PET-MAD-S 1.6 (machine-learned potential) predicts that GaAlP2 (space group P3m1) has a Voigt–Reuss–Hill shear modulus of 48.98 GPa, a polycrystalline Young's modulus (Hill) of 122.2 GPa, a C11 of 151.7 GPa, a C12 of 52.72 GPa, a C13 of 34.89 GPa and a C33 of 178.7 GPa. PET-OMAD-S (machine-learned potential) predicts that Ta4NbC5 (space group I4/mmm) has a Voigt–Reuss–Hill shear modulus of 152.2 GPa, a polycrystalline Young's modulus (Hill) of 390.8 GPa, a C11 of 493.3 GPa, a C12 of 278.5 GPa, a C13 of 133.2 GPa and a C33 of 636.2 GPa. DFT (PBEsol) predicts that wurtzite CdS (space group P63mc) has a Voigt–Reuss–Hill shear modulus of 17.32 GPa, a polycrystalline Young's modulus (Hill) of 47.52 GPa, a C11 of 85.99 GPa, a C12 of 52.67 GPa and a C13 of 45.37 GPa. In the lab, it shows a shear modulus of 15 GPa (hexagonal, 293 K, polycrystal average from single-crystal data), a Young's modulus of 42 GPa, a C11 of 85.65 GPa (hexagonal, single crystal, constant electric field), a C12 of 52.12 GPa (hexagonal, single crystal) and a C13 of 45.7 GPa (wurtzite). PET-OMAD-S (machine-learned potential) gives Sn2Ge5Si5 (space group P1) a Voigt–Reuss–Hill shear modulus of 34.84 GPa, a polycrystalline Young's modulus (Hill) of 89.04 GPa, a ν_VRH of 0.278, a Vickers hardness (empirical model) of 5.261 GPa, a polycrystalline longitudinal elastic wave velocity v_l of 5.067 km/s and a transverse acoustic velocity v_T in polycrystalline form of 2.810 km/s. PET-OMat-S (machine-learned potential) gives Ba2TiMnO6 (space group P4/mmm) (remark: not the ground state) a Voigt–Reuss–Hill shear modulus of 93.87 GPa, a polycrystalline Young's modulus (Hill) of 229.0 GPa, a C11 of 227.4 GPa, a C12 of 87.15 GPa, a C13 of 85.69 GPa and a C33 of 256.9 GPa. DFT (PBE) predicts that wurtzite zinc selenide has a Voigt–Reuss–Hill shear modulus of 26.67 GPa, a polycrystalline Young's modulus (Hill) of 69.20 GPa, a C11 of 94.57 GPa, a C12 of 42.33 GPa and a C13 of 31.29 GPa. Experimentally, ZnSe (F-43m) has a shear modulus of 28.5 GPa (polycrystal) and a Young's modulus of 67.2 GPa (polycrystal, 298 K, chemical vapour deposited). PW91 predicts that rock-salt cesium fluoride has a Voigt–Reuss–Hill shear modulus of 11.45 GPa, a polycrystalline Young's modulus (Hill) of 29.81 GPa, a C11 of 45.26 GPa, a C12 of 14.92 GPa and a C44 of 9.47 GPa. In the lab, it shows a shear modulus of 9.61 GPa (NaCl structure, polycrystal, 298 K, Voigt-Reuss-Hill average of single-crystal constants, from single-crystal elastic constants), a Young's modulus of 25.41 GPa (NaCl structure, polycrystal, 298 K, Voigt-Reuss-Hill average of single-crystal constants, from single-crystal elastic constants), a C11 of 50.8 GPa (300 K), a C12 of 13.8 GPa (NaCl structure) and a C44 of 7.03 GPa (NaCl structure). SevenNet-l3i5 (machine-learned potential) gives Pb2TiNbO6 (space group P4/mmm) a Voigt–Reuss–Hill shear modulus of 70.35 GPa, a polycrystalline Young's modulus (Hill) of 184.2 GPa, a C11 of 285.8 GPa, a C12 of 98.41 GPa, a C13 of 101.0 GPa and a C33 of 278.4 GPa.